{"compound": "Sn4Se3Te", "space_group": "No. 65", "system": "(010)-plane biaxial strain: -2.4%", "method": "PET-OMat-S (machine-learned potential)", "strain energy [meV atom⁻¹]": 13.38, "direction-averaged in-plane stress σip (positive for tension) [GPa]": -3.327}